- Ni substituting for Ti at the TiSi(111)/Si(001) interface, 1.12×10¹⁴ per cm²: r2SCAN meta-GGA (remark: another sort of site lies lower; an idealized interface; this method failed its lab check) segregation energy (from the interior of TiSi) -0.97 eV, shift of the electron barrier (doped less clean) 0.01 eV